Computed values

Task: estimate the DFT (r2SCAN) result for CsCeF5 (space group P21/c).
Answer: electron density-of-states effective mass 29 m0, effective DOS N_c (T = 300 K) 3.9e+21 cm^-3, energy of the next conduction band above the lowest one 0.00 eV, valence-band hole effective mass 10 m0, density of states effective mass of holes 9.5 m0 and effective valence band density of states (300 K) 7.3e+20 cm^-3

Q: What does r²SCAN+U+rVV10 give for Br4 Cs1 O1 W1 (space group C2, no. 5)?
A: The electron density-of-states effective mass is 6.3 m0, the effective DOS N_c (T = 300 K) is 4e+20 cm^-3, the spacing of the two lowest conduction bands in the spin channel of the CBM is 0.06 eV, the valence-band hole effective mass is 3.2 m0, the density of states effective mass of holes is 4.7 m0 and the effective valence band density of states (300 K) is 2.5e+20 cm^-3.

Task: estimate the r²SCAN+U result for K2CeInCl8 (space group P2/m).
Answer: electron density-of-states effective mass 9.9 m0, effective DOS N_c (T = 300 K) 7.8e+20 cm^-3, spacing of the two lowest conduction bands in the spin channel of the CBM 0.00 eV, energy separation to the opposite-spin conduction band minimum 0.13 eV, density of states effective mass of holes 21 m0 and effective valence band density of states (300 K) 2.4e+21 cm^-3

Task: estimate the r²SCAN+rVV10 result for C₁₉H₁₆N₂O (space group P1̄, no. 2).
Answer: electron density-of-states effective mass 8.2 m0, effective DOS N_c (T = 300 K) 5.9e+20 cm^-3, energy of the next conduction band above the lowest one 0.00 eV, valence-band hole effective mass 6.2 m0, density of states effective mass of holes 7.4 m0 and effective valence band density of states (300 K) 5.1e+20 cm^-3